First-principles data

crystal  symmetry  case  functional  remark  result
zinc-blende SiGe  F-43m  interstitial Fe, an ordered alloy, charge 0, spin 1, about Td symmetry, nucleus: Si with 4 Ge at 2.40 Å, 6.05 Å from the atom with the most spin, mean of 12 alike  HSE06 hybrid DFT  the isotropic part lacks core polarization  ²⁹Si principal hyperfine coupling constant (smallest in magnitude) 0.94 MHz; intermediate-magnitude principal value of the ²⁹Si hyperfine tensor 0.97 MHz; largest-magnitude principal value of the ²⁹Si hyperfine tensor 1.00 MHz
gaseous (tert-butyl)phosphine (PH2(tBu))  -  C atom (bonded to 3 H and C; one of 3 alike), free molecule  HSE06 ΔSCF on r²SCAN+rVV10 geometries  -  C 1s photoelectron peak position on a vacuum-referenced binding-energy scale calibrated with one experimental line 290.54 eV; C 1s chemical shift referenced to the carbon atom bonded to 4 H in the free CH4 molecule -0.30 eV
an isolated pair of neutral Si and Mn atoms  -  lowest electronic state found  scalar-relativistic r²SCAN  -  splitting between the two lowest-energy electron configurations found (R = 1.4 Å) 0.32 eV; splitting between the two lowest-energy electron configurations found (R = 1.5 Å) 0.49 eV; splitting between the two lowest-energy electron configurations found (R = 1.6 Å) 0.65 eV; splitting between the two lowest-energy electron configurations found (R = 1.8 Å) 0.94 eV; splitting between the two lowest-energy electron configurations found (R = 2 Å) 0.86 eV
TiN(111), with a full layer of O in the places of the next N, after adsorbing 12.9 F per nm²  -  removal of one surface atom as TiF4(g), 0.93 nm² surface cell  r²SCAN+rVV10  not checked against measurements; a rebuilt layer, which a real surface needn't reach; an upper bound  removal energy at the easiest site found, with any ligands taken from the surface 2.34 eV
gas-phase reaction SiH2Cl2 → SiCl2 + H2  -  -  PBE0-D3(BJ)  -  size of the imaginary frequency along the reaction coordinate at the transition state 1400 cm-1; shortest Si-H distance in the transition state (breaking bond) 1.499 Å; longest Si-H distance in the transition state (breaking bond) 1.697 Å; forming H-H bond length in the transition state 1.194 Å
otherwise clean Si(001)-2×1 in which one As atom replaces the first atom's dimer partner  -  reaction Cl* + H* → HCl(g) (recombinative desorption) at neighbouring atoms of two dimers in one row (Si-Cl and Si-H), 2.36 nm² surface cell  r²SCAN+rVV10  this method missed its lab check on barriers; the saddle may be that of another motion  activation energy barrier (E_a) 3.03 eV
SiH2Cl2 adsorbed on amorphous SiO2 with 2.1 OSiMe3 and 2.1 OH per nm²  -  coverage 0.69 per nm², intact  r²SCAN+rVV10  distant slab atoms move, so it may depend on the cell's size; one small patch, and a learned potential made the glass; the surface is metastable, as it has a lower form  distortion energy of the surface on adsorption 0.05 eV; molecular deformation energy on adsorption 0.01 eV; interaction energy between the deformed adsorbate and the deformed surface -0.53 eV; nonlocal dispersion component of E_ads -0.26 eV; ZPE change on adsorption 0.02 eV; highest harmonic ν̃ of the adsorbate 2299 cm-1
aqueous cleavage of the Si-O bond of Si(OH)2(O⁻)-OSiH3 (a cluster model of SiO2 in an alkali) by water (helped by H3PO4)  -  associative pathway, 3 additional explicit waters, etchant concentration 1 mol/L  r²SCAN-D4/SMD//B3LYP-D4  this method missed its lab check  Gibbs free energy of association of the separated reactants into the reactant complex at 25 °C -62.1 kJ mol⁻¹; Gibbs energy of activation Δ‡G for TS1 measured from the isolated reactants (formation of the Si-O bond, 25 °C) -12.5 kJ mol⁻¹; G_rel of the 1st intermediate (adduct, T = 25 °C, referenced to separated reactants) -19.8 kJ mol⁻¹; ΔG(separated reactants → adduct Int2) at 25 °C -13.5 kJ mol⁻¹; Gibbs free energy of the third intermediate (adduct) relative to the separated reactants at 25 °C -4.6 kJ mol⁻¹; TS4 Gibbs energy ΔG referenced to the separate reactants at 25 °C (Si–O bond rupture) -0.9 kJ mol⁻¹
bare Cu(111)  -  F atom (bonded to Ge, and to Cu of the surface; F-Ge 1.82 Å, F-surface Cu 2.11 Å) of intact adsorbed GeF4, coverage 1.14 per nm²  r²SCAN+rVV10  at best metastable, as a reacted form is lower  z − z(top heavy atom of the adsorbate-free surface) 2.1 Å
rutile MgF2  P42/mnm  Si on Mg's site  HSE06 hybrid DFT  -  r_min(Si–F), charge state q = +2 1.70 Å; off-center displacement of Si (charge state +2) 0.00 Å; r_min(Si–F), charge state q = 0 2.06 Å; off-center displacement of Si (charge state 0) 0.03 Å
the gas-phase addition Nb((CH3)3CN)(N(CH3)2)3 + H2O → Nb((CH3)3CNH)(N(CH3)2)3(OH)  -  -  transition-state theory with Eckart tunneling on PW6B95-D3(BJ)//ωB97X-D3(BJ)  not checked against measurements; may be far slower at low pressure  log10 rate constant (cm3 molecule-1 s-1, 100 °C, high-P limit) -18.2; log10 rate constant (cm3 molecule-1 s-1, 200 °C, high-P limit) -17.3; log10 rate constant (cm3 molecule-1 s-1, 300 °C, high-P limit) -16.6; log10 rate constant (cm3 molecule-1 s-1, 400 °C, high-P limit) -16.1
Ru adatom (single atom) on defect-free freestanding graphene  -  -  rev-vdW-DF2 on r²SCAN+rVV10 geometries  the same calculation in r2SCAN+rVV10 missed its lab check  depth of the deepest binding site below the free-atom energy (positive if bound) 1.83 eV; transition-state energy relative to the isolated atom, for passage through the sheet 5.47 eV
gas-phase EI fragmentation pathway YCl2Br + e⁻ → YClBr + Cl⁺ + 2e⁻  -  -  PBE0-D3(BJ)//ωB97X-D3(BJ)  not checked against measurements  thermodynamic threshold energy at 0 K 18.21 eV
SiF* + H* → HF* + Si* on the Si-terminated PtSi(011) surface (b < a < c)  -  -  RPBE//rev-vdW-DF2  not checked against measurements  ΔE of reaction with adsorbates at infinite separation 1.79 eV
[MoO3(C2H2O3)]²⁻ dissolved in water  -  distorted trigonal bipyramidal, singlet, ligand bound by 1 alcohol O and 1 carboxyl O; ligand, in any protonation state: glycolate  B3LYP-D4/C-PCM with no outer waters  -  ZPE correction 139.5 kJ mol⁻¹; coordination number of Mo 5
reaction AlH(CH3CH(CH3)O)* → Al(CH3CH(CH3)O)* + H* on Al-terminated Al3Ti(110)  -  -  r²SCAN+rVV10//rev-vdW-DF2  the same calculation in rev-vdW-DF2 missed its lab check  activation energy from the adsorbed reactant 0.90 eV